DFT results

| formula | space group | method | volume [Å³/atom] |
|---|---|---|---|
| Ag2CuAl3 | Cmmm | PET-OMat-S (machine-learned potential) | 15.7 |
| CaNbNO₂ | No. 99 | Hartree-Fock | 14.2 |